First-principles data

With PBE, we obtain for ZrAl2 (P6/mmm) a ρλ figure of merit for basal-plane transport of 21.66 10⁻¹⁶ Ω m² and an out-of-plane (c-axis) ρλ product of 7.697 10⁻¹⁶ Ω m².
Calculations on body-centered tetragonal In (at 1 GPa) with PBE yield a ρλ figure of merit for basal-plane transport of 7.110 10⁻¹⁶ Ω m² and an out-of-plane (c-axis) ρλ product of 7.742 10⁻¹⁶ Ω m².
Calculations on γ-MoC (P-6m2) with LDA (VWN) yield a ρλ figure of merit for basal-plane transport of 15.48 10⁻¹⁶ Ω m² and an out-of-plane (c-axis) ρλ product of 18.85 10⁻¹⁶ Ω m².
Calculations on hcp Pb (P63/mmc, #194) with PBE yield a ρλ figure of merit for basal-plane transport of 9.500 10⁻¹⁶ Ω m² and an out-of-plane (c-axis) ρλ product of 8.309 10⁻¹⁶ Ω m².
With PBE+D3(BJ), we obtain for NiS (P4/nmm, #129) a ρλ figure of merit for basal-plane transport of 5.859 10⁻¹⁶ Ω m² and an out-of-plane (c-axis) ρλ product of 24.95 10⁻¹⁶ Ω m².
Calculations on PdTe2 (P-3m1, #164) with rev-vdW-DF2 yield a ρλ figure of merit for basal-plane transport of 12.41 10⁻¹⁶ Ω m².
With PBE, we obtain for D022 Al3Ti a ρλ figure of merit for basal-plane transport of 14.19 10⁻¹⁶ Ω m² and an out-of-plane (c-axis) ρλ product of 14.94 10⁻¹⁶ Ω m².
Calculations on RuNi (P-3m1) with PBEsol yield a ρλ figure of merit for basal-plane transport of 5.606 10⁻¹⁶ Ω m² and an out-of-plane (c-axis) ρλ product of 5.186 10⁻¹⁶ Ω m².
With PBEsol, we obtain for RhSn (P63/mmc) a ρλ figure of merit for basal-plane transport of 9.157 10⁻¹⁶ Ω m² and an out-of-plane (c-axis) ρλ product of 22.53 10⁻¹⁶ Ω m².
Calculations on TaTiCN (P4/mmm, #123) (in the TiHfCN lattice) with PBE yield a ρλ figure of merit for basal-plane transport of 7.495 10⁻¹⁶ Ω m² and an out-of-plane (c-axis) ρλ product of 7.324 10⁻¹⁶ Ω m².
Calculations on 3R-CaGe2 (R-3m, #166) with PBE yield a ρλ figure of merit for basal-plane transport of 76.46 10⁻¹⁶ Ω m² and an out-of-plane (c-axis) ρλ product of 50.18 10⁻¹⁶ Ω m².
With PBE, we obtain for MoZrN2 (P-6m2, #187) a ρλ figure of merit for basal-plane transport of 13.02 10⁻¹⁶ Ω m² and an out-of-plane (c-axis) ρλ product of 19.29 10⁻¹⁶ Ω m².
With PBEsol, we obtain for VZrC2 (P4/mmm, #123) (in the ZrTaC2 lattice) a ρλ figure of merit for basal-plane transport of 12.81 10⁻¹⁶ Ω m².
With PBEsol, we obtain for D022 TaPd3 (I4/mmm) a ρλ figure of merit for basal-plane transport of 13.95 10⁻¹⁶ Ω m² and an out-of-plane (c-axis) ρλ product of 16.86 10⁻¹⁶ Ω m².
Calculations on ordered Ti0.5Hf0.5C (R-3m, #166) with PBEsol yield a ρλ figure of merit for basal-plane transport of 26.09 10⁻¹⁶ Ω m² and an out-of-plane (c-axis) ρλ product of 21.47 10⁻¹⁶ Ω m².
Calculations on Al2CuAg (P-6m2, #187) with PBE yield a ρλ figure of merit for basal-plane transport of 12.12 10⁻¹⁶ Ω m² and an out-of-plane (c-axis) ρλ product of 11.88 10⁻¹⁶ Ω m².
With PBEsol, we obtain for TaC (P-6m2, #187) (in the TaN lattice) a ρλ figure of merit for basal-plane transport of 5.939 10⁻¹⁶ Ω m² and an out-of-plane (c-axis) ρλ product of 8.322 10⁻¹⁶ Ω m².
With PBEsol, we obtain for TiNbN2 (P-6m2) a ρλ figure of merit for basal-plane transport of 9.949 10⁻¹⁶ Ω m² and an out-of-plane (c-axis) ρλ product of 21.89 10⁻¹⁶ Ω m².
With PBE, we obtain for HfWCN (P3m1) a ρλ figure of merit for basal-plane transport of 10.92 10⁻¹⁶ Ω m² and an out-of-plane (c-axis) ρλ product of 116.1 10⁻¹⁶ Ω m².
Calculations on Ag2Sc (I4/mmm, #139) with PBEsol yield a ρλ figure of merit for basal-plane transport of 15.63 10⁻¹⁶ Ω m² and an out-of-plane (c-axis) ρλ product of 16.55 10⁻¹⁶ Ω m².
Calculations on AlCu (R-3m) with PBEsol yield a ρλ figure of merit for basal-plane transport of 6.650 10⁻¹⁶ Ω m² and an out-of-plane (c-axis) ρλ product of 10.34 10⁻¹⁶ Ω m².
With PBE, we obtain for tetra-auricupride (CuAu) a ρλ figure of merit for basal-plane transport of 8.359 10⁻¹⁶ Ω m², an out-of-plane (c-axis) ρλ product of 9.127 10⁻¹⁶ Ω m², a Poisson's ratio (Voigt–Reuss–Hill average) of 0.383, a longitudinal acoustic velocity (polycrystalline average) of 3.616 km s⁻¹, a shear sound speed (polycrystalline) of 1.573 km s⁻¹ and a Debye temperature (elastic) of 214.5 K.
With PBE+D3(BJ), we obtain for ZrTe2 (P-3m1, #164) a ρλ figure of merit for basal-plane transport of 22.53 10⁻¹⁶ Ω m² and an out-of-plane (c-axis) ρλ product of 62.85 10⁻¹⁶ Ω m².
With PBE+D3(BJ), we obtain for TaO2 (R-3m, #166) a ρλ figure of merit for basal-plane transport of 6.775 10⁻¹⁶ Ω m² and an out-of-plane (c-axis) ρλ product of 57.28 10⁻¹⁶ Ω m².
Calculations on PdSe2 (P-3m1) (on the lattice of PdTe2) with rev-vdW-DF2 yield a ρλ figure of merit for basal-plane transport of 19.86 10⁻¹⁶ Ω m² and an out-of-plane (c-axis) ρλ product of 26.18 10⁻¹⁶ Ω m².
With PBEsol, we obtain for Hf2Ag (I4/mmm) a ρλ figure of merit for basal-plane transport of 19.35 10⁻¹⁶ Ω m² and an out-of-plane (c-axis) ρλ product of 18.39 10⁻¹⁶ Ω m².
With PBE, we obtain for CuNiIr2 (P-6m2, #187) (in the Co2NiCu lattice) a ρλ figure of merit for basal-plane transport of 5.456 10⁻¹⁶ Ω m² and an out-of-plane (c-axis) ρλ product of 8.398 10⁻¹⁶ Ω m².
Calculations on AlB2-type TaB2 (P6/mmm) with PBE yield a ρλ figure of merit for basal-plane transport of 5.884 10⁻¹⁶ Ω m² and an out-of-plane (c-axis) ρλ product of 5.783 10⁻¹⁶ Ω m².
With PBE, we obtain for AgSnCu2 (P-6m2, #187) a ρλ figure of merit for basal-plane transport of 8.220 10⁻¹⁶ Ω m² and an out-of-plane (c-axis) ρλ product of 8.251 10⁻¹⁶ Ω m².
Calculations on breithauptite (NiSb) (P63/mmc) with PBEsol yield a ρλ figure of merit for basal-plane transport of 9.421 10⁻¹⁶ Ω m² and an out-of-plane (c-axis) ρλ product of 10.30 10⁻¹⁶ Ω m².
With PBEsol, we obtain for AlCu2Ni (R3m, #160) a ρλ figure of merit for basal-plane transport of 8.863 10⁻¹⁶ Ω m² and an out-of-plane (c-axis) ρλ product of 11.26 10⁻¹⁶ Ω m².
With PBE, we obtain for Mo2Ti (I4/mmm, #139) a ρλ figure of merit for basal-plane transport of 6.219 10⁻¹⁶ Ω m², an out-of-plane (c-axis) ρλ product of 14.68 10⁻¹⁶ Ω m², a Poisson's ratio (Voigt–Reuss–Hill average) of 0.306, a longitudinal acoustic velocity (polycrystalline average) of 6.090 km s⁻¹, a shear sound speed (polycrystalline) of 3.222 km s⁻¹ and a Debye temperature (elastic) of 426.8 K.